[SevenNet-l3i5 (machine-learned potential)] Mn3VCr3Ru in Pmmm: shear modulus (Hill average) = 66.82 GPa, Young's modulus (Hill average) = 178.3 GPa, highest zone-centre vibration of the computed cell = 302.1 cm⁻¹, Poisson's ratio (Hill average) = 0.334, longitudinal speed of sound in a polycrystal = 5.745 km/s, transverse speed of sound in a polycrystal = 2.868 km/s
[r2SCAN meta-GGA] HfNb2TiO8 in Pm, N(O) defect (site 1 of 8), 1 in 16: density of states within about 0.4 eV of the Fermi level = 0.213 states/eV per atom
[HSE06 hybrid DFT] Sc6Te5BrS6 in C2/m, close pair: density of states within about 0.4 eV of the Fermi level = 0.176 states/eV per atom
[HSE06 hybrid DFT] ScRhCu2 in P4/mmm, Ru substituting for Rh, 1 in 8: density of states within about 0.4 eV of the Fermi level = 0.141 states/eV per atom
[r2SCAN meta-GGA] Cr3Si-type triniobium aluminide, Re(Al) defect, 1 in 8: substitution energy = -0.37 eV
[GGA-PBEsol] YbRu2P2 in I4/mmm, Ru(P)^0 defect, 25-atom cell, from the pure elements: formation energy = 3.47 eV
[r2SCAN meta-GGA] Co2PtNi4 in Imm2, (010)-oriented surface, 3.5 Å film: work function = 4.87 eV
[GGA-PBEsol] Mo6CuPt in Pm-3: theoretical band gap = 0.00 eV
[r2SCAN-L] MoCo4Pt in F-43m, V(Pt)^0 defect, 24-atom cell, from the pure elements (remark: doubtful: it includes the strain energy of another functional's geometry): formation energy = 2.79 eV
[PET-OMat-S+D3(BJ) (machine-learned potential)] Ga2AlInTeSeS2 in Cm: bulk modulus = 30 GPa
[PBEsol+D3(BJ)] Al4P3As in P3m1, Si(As) defect, 1 in 4 (remark: doubtful: the moment doesn't fit the electron count, so bands are partly filled on this k-mesh): net spin moment of the cell = 0.556 μB, largest spin moment on one atom = 0.088 μB
[PBEsol+DMFT] Hf4TiC2N3 in Immm: theoretical band gap = 0.00 eV